Calculated properties

Calculations on Al4Se3S2 (#12) with BEEF-vdW yield a V/N of 20 Å³/atom.

With DFT-PBEsol, we obtain for Si3Ge5 (#38) a V/N of 22 Å³/atom.

Calculations on RbC2N2Br (#12) with DFT-PBEsol yield a V/N of 29 Å³/atom.

With DFT-HSE06, we obtain for ScCu2In3 (#191) a V/N of 20 Å³/atom.

With DFT-r2SCAN, we obtain for InAl3Sb2As2 (#8) (ε_biax = -0.8% in the (010) plane) a V/N of 27 Å³/atom.

Calculations on HfTi3Zr4N2 (Fmmm) with DFT-r2SCAN yield a V/N of 17 Å³/atom.

Calculations on Ba2CdSeO6 (#225) with DFT-PBEsol yield a V/N of 14 Å³/atom.

Calculations on Ag2HgGeSe2Te2 (#42) (+1.5% axial strain in the [100] direction) with PET-MAD-S 1.6 (machine-learned potential) yield a V/N of 30 Å³/atom.

With DFT-PBEsol, we obtain for Sr2AgAl (#225) a V/N of 29 Å³/atom.

With DFT-PBEsol, we obtain for BaLaCuS3 (Cmcm) a V/N of 24 Å³/atom.

Calculations on ScNiRhSi2 (#119) with DFT-HSE06 yield a V/N of 14 Å³/atom.

Calculations on Ba2Se3 (#109) with HISS+SOC yield a V/N of 32 Å³/atom.

With mBEEF, we obtain for TiTa4 (#166) a V/N of 17 Å³/atom.

Calculations on HgZn3S4 (#8) (at p = 1.5 GPa) with MACE-MPA-0 (machine-learned potential) yield a V/N of 21 Å³/atom.

Calculations on Ta3P5 (Cmcm) (-1.5% biaxial strain in the (010) plane) with DFT-r2SCAN yield a V/N of 19 Å³/atom.

With DFT-HSE06, we obtain for InAl2GaAsBi3 (Pm) (at 3 GPa) a V/N of 29 Å³/atom.

With SevenNet-0 (machine-learned potential), we obtain for SiGe3N4O2 (P1) a V/N of 14 Å³/atom.

With WC, we obtain for ZnAlAsS (#160) (ε_biax = -3.6% in the (0001) plane) a V/N of 20 Å³/atom.

With MS-B86bl, we obtain for Ba2IrZnO6 (#225) (remark: not the ground state) a V/N of 14 Å³/atom.

Calculations on LiYI4 (#12) with HSE06+D3 yield a V/N of 38 Å³/atom.

Calculations on Zn3HgSe4 (#215) with BEEF-vdW yield a V/N of 26 Å³/atom.

With B1WC, we obtain for Ba2LaBiO6 (Fm-3m) a V/N of 17 Å³/atom.

With SCAN+rVV10, we obtain for AgSb (#225) a V/N of 23 Å³/atom.

Calculations on Mg2Cu2AsP (#74) with rMS-RPBEl yield a V/N of 16 Å³/atom.